DFT results

formula & symmetry & system & functional & isotropic ¹⁴N hyperfine coupling a [MHz] & axial ¹⁴N hyperfine coupling b (A∥ = a + 2b) [MHz] & quadrupole coupling eQVzz/h of ¹⁴N [MHz] & net spin on the atom (in its Voronoi cell) [electrons] \\
\hline
beta-silicon nitride & P6$_3$/m, hexagonal & Fe dopant on a Si site, charge -1, spin 5/2, about Cs symmetry, nucleus: N with 2 Si at 1.69 Å and 1 Fe at 1.90 Å, 1.9 Å from the atom with the most spin & DD-PBE0 on HSE06 geometries & 5.88 & -0.85 & -1.42 & 0.170 \\